Calculated properties

When KScSn2O6 (P4/mmm) is calculated with MACE-MPA-0 (machine-learned potential) (remark: without LO-TO splitting), the maximum zone-center phonon frequency (no LO-TO splitting) is 789 cm⁻¹. When BaSrZr2O6 (Pmm2) is calculated with rigid-ion Morse (force field) (remark: doubtful; without LO-TO splitting), the maximum zone-center phonon frequency (no LO-TO splitting) is 871 cm⁻¹. We ran PET-OMAD-S (machine-learned potential) on trigonal Mg₃Bi₂ (remark: without LO-TO splitting) and found that its maximum zone-center phonon frequency (no LO-TO splitting) is 223 cm⁻¹. When Ag1 O1 Sc1 Se1 (I4₁md, No. 109) is calculated with MACE-MPA-0+D3(BJ) (machine-learned potential) (remark: without LO-TO splitting), the maximum zone-center phonon frequency (no LO-TO splitting) is 537 cm⁻¹.